Simulation summary

1. Si in place of one Co atom in the top plane of the Co/Si-terminated CoSi2(110) surface: BEEF-vdW on rescaled rev-vdW-DF2 geometries (remark: the same calculation in rev-vdW-DF2 missed its lab check on pure metals) substitution energy (Si taken from solid Si, Co returned to ferromagnetic solid Co) 0.65 eV, segregation energy (from the like site 3.8 Å deep, negative if this site is favored) -1.22 eV
2. gas-phase ion-pair dissociation e⁻ + GeH$_2$(GeH$_3$) → GeH(GeH$_3$)⁺ + H⁻ + e⁻: B2GP-PLYP-D3(BJ)//ωB97X-D3(BJ) (remark: not checked against measurements) thermochemical threshold energy at 0 K 10.07 eV
3. the reaction Ru(C2H5)* + H* → Ru* + C2H6* on Ru(10-15): RPBE//rev-vdW-DF2 activation barrier from the separately adsorbed reactants 1.05 eV
4. adsorbate-free (100) surface of Si$_{0.5}$Ge$_{0.5}$ with p(2×2)-ordered tilted dimers, surface Si atom (bonded to 3 Ge, and to Cl of the adsorbate; 0.5 Å below the adsorbate-free surface's top heavy atom) beside reacted HCl (split into Cl (on Si) and H (on Ge)), adsorption density 0.82 nm⁻²: PBEsol ΔSCF on r²SCAN+rVV10 geometries (remark: one random arrangement of the alloy; other products may be lower) core-level Si 2p3/2 binding energy (from the vacuum level of the adsorbate-free surface, calibrated to one measured line) 105.01 eV, core-level Si 2p3/2 binding-energy shift (relative to the substrate's own line) 0.72 eV
5. N-Si2 dangling bond near the polar Al$_{0.25}$Ga$_{0.75}$N/Si$_3$N$_4$ interfaces, 2.4 Å into the amorphous Si3N4 from interface 2, the N face, (000-1), of Al0.25Ga0.75N against Si3N4, total charge 0, reaction: N• + H2 → N-H + H: r²SCAN+rVV10 (remark: one path at one site in one model; an end point may not be fully relaxed; not checked against measurements) energy of the initial state relative to the neutral dangling bond alone and H2 in the gas 0.23 eV, energy of the transition state relative to the neutral dangling bond alone and H2 in the gas 1.15 eV, reaction energy from separated reactants to separated products 0.53 eV
6. Rh, Cr-vacancy complex ($\mathrm{Cr_{Rh}}$–$\mathrm{V_{Rh}}$), lowest-energy state along the hop path: RPBE (remark: the same calculation in PBEsol missed its lab check) relaxation volume -6.1 Å³
7. the reaction Co(acac)* → Co(CH3C(O)CHC(CH2)O)* + H* on Co/Si-terminated CoSi(100), acac: acetylacetonate: harmonic transition-state theory on r²SCAN+rVV10//rev-vdW-DF2 (remark: the same calculation in rev-vdW-DF2 missed its lab check on barriers; the energy of spin polarization is rev-vdW-DF2's; the slab's lower magnetic state isn't used) log10 of the forward rate constant in s⁻¹ (200 °C) 5.4, log10 of the forward rate constant in s⁻¹ (300 °C) 6.7, log10 of the forward rate constant in s⁻¹ (400 °C) 7.5, log10 of the backward rate constant in s⁻¹ (300 °C, per site at unit coverages) 6.7
8. amorphous InGaZnO4 of low density (5.53 g/cm³), Zn atom (bonded to 4 O; 3.98 Å from the defect) at an O vacancy holding two H (charge 0; as two H on metals; the missing O was bonded to 2 In and 1 Zn; nearest metals In at 2.0 Å, Zn at 2.1 Å, In at 2.1 Å, Zn at 3.6 Å and Zn at 3.6 Å): HSE06 on r²SCAN geometries (remark: such values missed their lab check; a learned potential made the glass) quadrupole coupling C_Q of ⁶⁷Zn 24.5 MHz
9. Lu5Au2Te2 [Cmce], r2SCAN structure, axes b < c < a: PBEsol (remark: without dispersion, so weakly bound layers or chains may lie too far apart) ballistic conductance per area (across the (001) plane) 0.303 ×10¹⁵ S/m², ballistic conductance per area (across the (100) plane) 0.153 ×10¹⁵ S/m², ballistic conductance per area (across the (010) plane) 0.243 ×10¹⁵ S/m², ballistic conductance per area (across the (110) plane) 0.230 ×10¹⁵ S/m², ballistic conductance per area (across the (101) plane) 0.276 ×10¹⁵ S/m², ballistic conductance per area (across the (011) plane) 0.270 ×10¹⁵ S/m²
10. α-quartz SiO$_2$ [P3$_2$21], O self-interstitial ($\mathrm{O_{i}}$), spin magnetic moments of 1 and 0 μB in charge states -1 and -2, respectively, metastable in charge state -1: r²SCAN (remark: this method missed its lab check) transition level above valence band (-1/-2) 3.67 eV, transition level below conduction band (-1/-2) 2.94 eV
11. HfSiO$_4$ in non-crystalline form, reaction Hf-O + NH3 → Hf-NH2 + H-O of one molecule with one Hf-O bond, at one representative 2.07 Å Hf–O bond, attacked Hf coordinated by 6 O, leaving O by 1 Si and 2 Hf at 100° and 141° to that bond: r²SCAN+rVV10 (remark: this method missed its lab check on reaction energies; a learned potential made the glass; other bonds change too; the search is unsure in glasses with a metal; the attacked bond doesn't fully break) reaction energy (from the free gas and the empty glass, negative if favourable) 0.52 eV
12. a free-standing (-111) film of 3 cation layers cut from monoclinic (P21/c) HfO2, with 4 H2O taken up on each face per 44 Å² cell: PBEsol on r²SCAN+rVV10 geometries (remark: not checked against measurements) energy relative to the bulk monoclinic (P21/c) phase and free H2O at 0 K -234.7 meV per cation
13. clean Mo(110), reaction AlEt3 → AlEt2* + Et* (AlEt3 = triethylaluminium) at a full inhibitor layer of butanethiol (bound by BuSH → C4H9S* + ½ H2; 5.9 per nm²), cell footprint 1.54 nm², gas pressure set to 10 Pa: transition-state theory on optB88-vdW//r²SCAN+rVV10 (remark: not checked against measurements; a higher saddle may lie on the way; an unconfirmed saddle; the inhibitors move aside, over an unknown barrier; the product can fall back, so it assumes a further step that takes 1 s; with estimated vibrations) log10 of the net rate per site in s⁻¹, ignoring competing reactions (150 °C) -39.8, log10 of the net rate per site in s⁻¹, ignoring competing reactions (250 °C) -35.1, log10 of the net rate per site in s⁻¹, ignoring competing reactions (350 °C) -31.9
14. 3C-SiC [F-43m], Gd on Si's site, charge -1, no free-carrier scattering, 1e20 defects/cm³: r²SCAN + T-matrix and Boltzmann transport (remark: this method missed its lab check on dopants that give free carriers; the defect's scattering is probably a little low) lattice thermal conductivity at 200 K 204 W/(m K), lattice thermal conductivity at 400 K 144 W/(m K), lattice thermal conductivity at 600 K 109 W/(m K)
15. equilibrium in water between reactants [VO$_2$(H$_2$O)$_4$]⁺ + C$_3$H$_4$O$_4$ and products [VO$_2$(C$_3$H$_4$O$_4$)(H$_2$O)$_3$]⁺ + H$_2$O, ligand, in any protonation state: malonate: r²SCAN-D4/SMD//B3LYP-D4 with no outer waters (remark: not checked against measurements, and ωB97M-V/SMD's mean absolute error on binding constants is 8.1 log units) log10 of the equilibrium constant at 25 °C -0.3
16. gas-phase reaction TiMe4 + NH3 → TiMe3(NH2) + CH4: PBE0-D3(BJ) (remark: not checked against measurements; the barrier from the reactants' complex may be much higher) activation enthalpy at 298 K (one step, from separated reactants) 45.0 kJ/mol, activation entropy at 298 K and 1 bar (one step, from separated reactants) -148 J/(mol K)
17. non-crystalline Al$_2$O$_3$ with 7.2 surface OH groups per square nanometer, Mo(CO)6 adsorbed on a full inhibitor layer of bis(dimethylamino)dimethylsilane (bound by SiMe2(NMe2)2 + H* → SiC4H12N* + C2H7N; 1.8 per nm²), less one molecule per cell,, cell footprint 1.11 nm², gas pressure set to 10 Pa: transition-state theory on rev-vdW-DF2//r²SCAN+rVV10 (remark: not checked against measurements; one patch of a glass that a learned potential made; the slab has a lower form; with estimated vibrations) log10 of the equilibrium fractional coverage by the intact molecule, ignoring reactions (250 °C) -7.2
18. Ru at the Mo/α-Al$_2$O$_3$ coincidence phase boundary, (110) plane of Mo against the Al-terminated (0001) plane of α-Al$_2$O$_3$, most stable interstitial site, 0.77 nm² per solute atom, 11:4 coincidence of surface unit cells, 7.1° in-plane rotation, strain in Al$_2$O$_3$ of 2.4% and -3.9%: r²SCAN (remark: not checked against measurements; an idealized interface, with no sites tried inside the Al2O3; the cell's two interfaces act on each other across the thin layer) segregation energy from a substitutional site in bulk Mo (negative if bound) -0.69 eV
19. CaPdCd [Pnma], r2SCAN structure, axes b < a < c: PBEsol + Boltzmann transport with a constant mean free path (remark: the same calculation in r2SCAN missed its lab check; a component's sign depends on the scattering that is assumed) ordinary weak-field Hall coefficient at 295 K (negative if electron-like) (field along a) -0.509 ×10⁻¹⁰ m³/C, ordinary weak-field Hall coefficient at 295 K (negative if electron-like) (field along b) -2.46 ×10⁻¹⁰ m³/C, ordinary weak-field Hall coefficient at 295 K (negative if electron-like) (field along c) -1.57 ×10⁻¹⁰ m³/C, ordinary weak-field Hall coefficient at 295 K (negative if electron-like) (averaged over directions) -1.51 ×10⁻¹⁰ m³/C
20. antipolar orthorhombic (Pbca) HfO2 with Al on 6.25% of the cation sites and Nb on 6.25% of the cation sites, stress-free, one quasi-random Hf28Al2Nb2O64 cell: r²SCAN+rVV10 effective coordination number of Al 5.3, mean bond length of Al 1.970 Å, effective coordination number of Hf 6.8, mean bond length of Hf 2.130 Å, effective coordination number of Nb 6.6, mean bond length of Nb 2.045 Å
21. Σ3 [1$\bar{1}$0] asymmetric tilt grain boundary with boundary planes (22$\bar{1}$) and (001) in bcc Ta: RPBE (remark: not checked against measurements) work of separation 3.98 J/m²
22. the reaction Al(N(CH3)2)3I* → Al(N(CH3)2)3* + I* on Al-terminated θ-CuAl2(001): optB88-vdW//rev-vdW-DF2 (remark: this method puts whole depositions too far uphill) reaction energy (each species adsorbed separately) 0.16 eV
23. hydroxylated monoclinic ZrO2(-111), with 4.5 bridging OH per nm², surface O atom (bonded to 2 H and Zr; donating an H bond to Br; 1.0 Å above the adsorbate-free surface's top heavy atom) beside reacted HBr (split into Br (on Zr) and H (on O)), coverage 0.75 per nm²: HSE06 ΔSCF on r²SCAN+rVV10 geometries (remark: its lab check passed, but had no case like this; other products may be lower) core-level O 1s binding energy (from the vacuum level of the adsorbate-free surface, calibrated to one measured line) 538.40 eV, core-level O 1s binding-energy shift (relative to the substrate's own line) 3.77 eV
24. Si(111), with one H on each top Si atom, band of the symmetric C-H stretch of CH3 bonded to N (3 modes per cell) at the reacting site after the step Si-H* + Hf(NEtMe)4 → Si-Hf(NEtMe)3* + HNEtMe, 1.2 nm² cell: r²SCAN+rVV10 (remark: the product may have lower forms) harmonic wavenumber (intensity-weighted mean) 2934 cm-1, anharmonic wavenumber (Morse estimate) 2798 cm-1, harmonic wavenumber with D in place of H 2105 cm-1